Simulation summary

Formula, Symmetry, Case, Method, Remark, Result
Mn4GaC2As, P-6m2, -, MACE-MPA-0 (machine-learned potential), -, average volume per atom 11.0 Å³ per atom
orthorhombic Cs2HfO3, "Cmce, no. 64", -, r2SCAN meta-GGA, -, calculated energy band gap 4.04 eV
ZrIr3Ge4, Pm, -, MACE-MPA-0 (machine-learned potential), -, formation energy per atom -0.40 eV/atom
trigonal WV2S2Se4, "P3m1, no. 156", +4.5% shear deformation between [11-20] and [1-100], N12, -, magnetic moment 0.14 μB per atom
monoclinic Cs2Cu2ZrTe4, "P2, no. 3", "100% unlike-species pairs, C222 ordering", HSE06 hybrid DFT, -, calculated energy band gap 1.99 eV
trigonal CTi2, "P-3m1, no. 164", lattice parameters set to CV2 values, HSE06 hybrid DFT, -, calculated energy band gap 0.00 eV
tetragonal Zn4Cu3, "I4/mmm, no. 139", under uniaxial strain of +1.5% in the [110] direction, HSE06 hybrid DFT, -, calculated energy band gap 0.00 eV
orthorhombic LaScPtPdZn4, "Amm2, no. 38", -, DFT-LDA, doubtful: it includes the strain energy of another functional's geometry, formation energy per atom -0.56 eV/atom
monoclinic Nb2Sn3S10, "C2/m, no. 12", -, HSE06+D3(BJ), -, calculated E_g^dir 0.586 eV
rhombohedral Ba2SrCu3As3, "R32, no. 155", "58% unlike-species pairs, R32 ordering", r²SCAN+SOC, -, D(E) averaged from about 0.4 eV below to about 0.4 eV above E_F 0.220 states/eV per atom; energy relative to the R32 ordering with 67% unlike pairs -1.613 meV/atom
orthorhombic TlCrO2Cl2, "Pmm2, no. 25", AFM stacking of FM (100) layers, HSE06 hybrid DFT, -, max. atomic spin moment m_s 2.658 Bohr magnetons
trigonal BeZn5Te6, "P3m1, no. 156", -, LAK, doubtful: it includes the strain energy of another functional's geometry, formation energy per atom -0.53 eV/atom